{"formula": "Ag3LiCl4(100) slab", "sg": "I-42m", "case": "11.6 Å slab", "xc": "MACE-MPA-0+D3(BJ) (machine-learned potential)", "surface energy [J/m2]": 0.35}
{"formula": "AgPd5Ca6(010) slab", "sg": "Cmmm", "case": "14.9 Å slab", "xc": "DFT-LDA", "remark": "doubtful: it includes the strain energy of another functional's geometry", "surface energy [J/m2]": 1.02}
{"formula": "FeYF6(110) slab", "sg": "Fm-3m", "case": "8.7 Å slab", "xc": "LDA+U", "remark": "doubtful: it includes the strain energy of another functional's geometry", "surface energy [J/m2]": 1.33}
{"formula": "BiPd4Pt4(100) slab", "sg": "I4/mmm", "case": "12.7 Å slab", "xc": "r²SCAN+SOC", "remark": "doubtful: it includes the strain energy of another functional's geometry", "surface energy [J/m2]": 1.69}
{"formula": "SrGe2(11-20) slab", "sg": "R-3m", "case": "8.2 Å slab", "xc": "optPBE-vdW", "remark": "doubtful: it includes the strain energy of another functional's geometry", "surface energy [J/m2]": 0.75}
{"formula": "Hf5Mn4Ga", "sg": "P4/mmm", "case": "(110) surface, 8.9 Å film", "xc": "hybrid DFT (HSE06)", "remark": "doubtful: it includes the strain energy of another functional's geometry", "surface energy [J/m2]": 0.99}
{"formula": "AgTiZr(110) slab", "sg": "P4/nmm", "case": "9.8 Å slab", "xc": "hybrid DFT (HSE06)", "remark": "doubtful: it includes the strain energy of another functional's geometry", "surface energy [J/m2]": 1.82}
{"formula": "Cr4Mo(100) slab", "sg": "I4/m", "case": "6.5 Å slab", "xc": "r²SCAN+rVV10", "surface energy [J/m2]": 3.82}
{"formula": "Au5Hf(010) slab", "sg": "C2/m", "case": "7.9 Å slab", "xc": "hybrid DFT (HSE06)", "remark": "doubtful: it includes the strain energy of another functional's geometry", "surface energy [J/m2]": 1.40}
{"formula": "InTi(001) slab", "sg": "Pmma", "case": "10.2 Å slab", "xc": "r²SCAN+SOC", "surface energy [J/m2]": 1.20}
{"formula": "Rh4IrNb5(110) slab", "sg": "P4/mmm", "case": "6.0 Å slab", "xc": "GAM", "remark": "doubtful: it includes the strain energy of another functional's geometry", "surface energy [J/m2]": 2.68}
{"formula": "RuWNb2O8(010) slab", "sg": "Cmmm", "case": "3.4 Å slab", "xc": "PET-OMat-S (machine-learned potential)", "surface energy [J/m2]": 0.76}
{"formula": "Co2Y2Mg3(100) slab", "sg": "Cmmm", "case": "7.4 Å slab", "xc": "hybrid DFT (HSE06)", "remark": "doubtful: it includes the strain energy of another functional's geometry", "surface energy [J/m2]": 1.18}
{"formula": "FeMnSc2CGe2(010) slab", "sg": "Cm", "case": "5.5 Å slab", "xc": "DFT (PBEsol)", "surface energy [J/m2]": 2.25}
{"formula": "Cu3Si(111) slab", "sg": "Pm-3m", "case": "6.2 Å slab", "xc": "DFT-LDA", "remark": "doubtful: it includes the strain energy of another functional's geometry", "surface energy [J/m2]": 1.45}
{"formula": "Mo13W2(100) slab", "sg": "P-1", "case": "10.2 Å slab", "xc": "DFT (PBEsol)", "surface energy [J/m2]": 3.47}
{"formula": "SnPb4SSe4(11-20) slab", "sg": "R3m", "case": "6.4 Å slab", "xc": "PET-MAD-S 1.6 (machine-learned potential)", "surface energy [J/m2]": 0.48}
{"formula": "CoTeO3(100) slab", "sg": "Pnma", "case": "12.0 Å slab", "xc": "r²SCAN+rVV10", "remark": "not the ground state; doubtful: it includes the strain energy of another functional's geometry", "surface energy [J/m2]": 0.79}
{"formula": "GaIn3As4(11-20) slab", "sg": "P3m1", "case": "4.2 Å slab", "xc": "PET-OMat-S+D3(BJ) (machine-learned potential)", "surface energy [J/m2]": 0.55}
{"formula": "Bi2CdCa2(100) slab", "sg": "Cmc21", "case": "9.5 Å slab", "xc": "hybrid DFT (HSE06)", "surface energy [J/m2]": 0.69}
{"formula": "Co5Nb(100) slab", "sg": "Cmmm", "case": "5.3 Å slab", "xc": "hybrid DFT (HSE06)", "remark": "doubtful: it includes the strain energy of another functional's geometry", "surface energy [J/m2]": 1.69}
{"formula": "AlAu4(100) slab", "sg": "I4/m", "case": "10.8 Å slab", "xc": "r²SCAN+SOC", "remark": "doubtful: it includes the strain energy of another functional's geometry", "surface energy [J/m2]": 0.99}
{"formula": "HgCuSI(010) slab", "sg": "Pna21", "case": "8.3 Å slab", "xc": "r²SCAN+SOC", "remark": "doubtful: it includes the strain energy of another functional's geometry", "surface energy [J/m2]": 0.26}
{"formula": "PtIrW2(110) slab", "sg": "P4/mmm", "case": "3.9 Å slab", "xc": "PET-OMat-S (machine-learned potential)", "surface energy [J/m2]": 2.79}